At the DFT (r2SCAN) level, Hf diffusion along the coincidence interface of Rh(111) with O-terminated α-quartz SiO2(0001) (13:4 coincidence cell, rotation angle 13.9°, SiO2 strained by -1.5% and -1.5%) (remark: this method missed its lab check; an idealized interface) shows an energy of substitutional Hf relative to the lowest-energy Hf configuration there of 0.00 eV.

According to RPBE, Hf grain-boundary diffusion in fcc Cu along the Σ5 (310)[001] symmetric tilt boundary (remark: the same calculation in r2SCAN missed its lab check) has an energy of substitutional Hf relative to the lowest-energy Hf configuration there of 0.00 eV, a relative energy of the substitutional Hf–vacancy pair on Cu sites, referenced to the most stable Hf state there of 0.66 eV and a relative stability of the Hf interstitial/interstitialcy (energy above the lowest-energy Hf state there) of 0.25 eV.